We ran r2SCAN on a Zn_{Hf} center in hafnium zirconate [P-1, no. 2] (ordered alloy) and found that its distance between Zn and its nearest neighbor O in the 0 charge state is 1.99 Å, its off-center displacement of Zn (charge state 0) is 0.20 Å, its distance between Zn and its nearest neighbor O in the -1 charge state is 1.98 Å and its off-center displacement of Zn (charge state -1) is 0.17 Å.